First-principles data

| formula | symmetry | method | bulk modulus [GPa] |
|---|---|---|---|
| columbite-type CaNb₂O₆ | - | DFT-r2SCAN | 108 |
| Sr4Ir6O19 | I23 | DFT-r2SCAN | 112 |
| ScAl | P4/mmm | DFT-r2SCAN | 81 |
| SrCuSbSe3 | P21/m | r²SCAN+rVV10 | 49 |
| Sr₅InAl₈ | R3̄m | DFT-r2SCAN | 45 |
| MgZr3Zn2 | P4/mmm | DFT-r2SCAN | 96 |
| LaMgAgGe₂ | I4̄m2 | DFT-r2SCAN | 74 |
| Mn₂PdN | R3̄m | DFT-r2SCAN | 141 |
| Y₃In₃TiSe₈ | R3̄m | r²SCAN+rVV10 | 36 |
| SrPdPt₃B | P6/mmm | DFT-r2SCAN | 158 |
| SrSn₄Te₅ | Immm | r²SCAN+rVV10 | 44 |
| LaNiPt₃B | P6/mmm | DFT-r2SCAN | 184 |